Crystal  Symmetry  Method  Result
Cs₃TlMo₂O₈  P3̄m1, trigonal  r2SCAN  electron density-of-states effective mass 11 m0; NC (300 K) 9.5e+20 cm⁻³; energy separation between the two lowest conduction bands 0.00 eV; hole effective mass 4.4 m0; hole density-of-states effective mass 5.9 m0; effective density of states for holes at T = 300 K 3.6e+20 cm⁻³
Sr₂W₃O₁₀  C2/m, monoclinic  r2SCAN+U  formation energy from the elements -2.57 eV atom⁻¹
Cs₂Pb₃  C2/c, monoclinic  r2SCAN  Vzz(Cs) -5.24 ×10²¹ V/m²; Cs quadrupolar asymmetry parameter ηQ 0.33; magnitude of CQ(Cs) 0.434 MHz; highest NQR transition frequency for Cs 0.092 MHz
CsK₂CuS₂  Pnnm, orthorhombic  HSE06  theoretical E_gap 3.41 eV
EuRuOsP₂  I4̄m2, tetragonal  r2SCAN  intensity reflection coefficient at 450 nm 40 %; intensity reflection coefficient at 550 nm 41 %; intensity reflection coefficient at 633 nm 42 %; intensity reflection coefficient at 650 nm 43 %
C₁₄H₁₄Cu₂I₂N₄  C2/c, monoclinic  r2SCAN+rVV10  cell volume per atom 11.6 A^3/atom
UP₂O₈I  C2/m, monoclinic  r2SCAN shifted to the HSE06 gap  long-wavelength refractive index 1.78; electronic contribution to the dielectric constant 3.16; refractive index at a wavelength of 589 nm 1.93; static electronic birefringence 0.193; Δn at 589 nm 0.320; direct optical absorption onset E_onset at 1 μm⁻¹ 2.19 eV
Mn₅As  C2/m, monoclinic  r2SCAN  Mn–Mn nearest-neighbor distance 2.61 angstrom; distance between the nearest manganese and arsenic atoms 2.68 angstrom